Computed values

With RPBE on r2SCAN geometries, we obtain for one impact of a neutral 25 eV F atom on dimerized Si(100) (2×1) with a single F chemisorbed on every dimer atom (incidence normal to the surface, impact site 0.1 Å from the uppermost Si atom, passing 0.59 Å from F sitting 1.5 Å above the top and 0.10 Å from Si sitting at the top, target at 0 K) (remark: not checked against measurements; one trajectory, not a mean) an irreversible energy change: relaxed slab with the F and all ejecta at rest, over the untouched slab and the free projectile of -3.44 eV.